optB88-vdW//rev-vdW-DF2 run on reaction Ru(dmbd)(CO)3* → Ru(dmbd)(CO)2* + CO* on Ru(0001) precovered with 7.5 O per nm², 1.59 nm² cell, dmbd: 2,3-dimethylbutadiene (remark: the same calculation in rev-vdW-DF2 missed its lab check on clean surfaces' barriers) finished: energy of the activated complex relative to the reactant in the gas phase = -2.07 eV, ΔΔE_TS (covered − clean, each vs. gas phase) = 1.29 eV
rev-vdW-DF2 run on *BH3 → *BH2 + *H on (CH3)3CN*-precovered Mo(110), 1.7 (CH3)3CN* nm⁻², 1.75 nm² surface supercell (remark: this method missed its lab check on clean surfaces' barriers; any barrier to entering the layer is left out) finished: energy of the activated complex relative to the reactant in the gas phase = -2.69 eV